DFT results

Ru (elemental ruthenium) (P63/mmc, #194), Ti-P complex formed by replacing two Ru atoms with one Ti and one P, 96-site supercell, 4.06 Å apart, on lattice sites 4.27 Å apart, sharing 3 host neighbours
functional: r2SCAN
shortest P-Ru distance: 2.51 Å
displacement of P off the lattice site: 0.17 Å